Compound & System & Theory & Quadrupole coupling eQVzz/h of ⁶⁹Ga [MHz] & Field-gradient asymmetry η & Net spin on the atom (in its Voronoi cell) [electrons] & Net s spin on the atom (in its PAW sphere) [electrons] & Net p spin on the atom (in its PAW sphere) [electrons] & Net d spin on the atom (in its PAW sphere) [electrons] \\
\hline
wurtzite GaN & V$_\text{Ga}$-Sc$_\text{Ga}$ pair, charge 0, spin 3/2, about Cs symmetry, nucleus: Ga with 4 N at 1.93 to 1.94 Å, 1.94 Å from the atom with the most spin, mean of 2 alike & HSE06 & 8.26 & 0.33 & -0.001 & -0.005 & -0.009 & 0.010 \\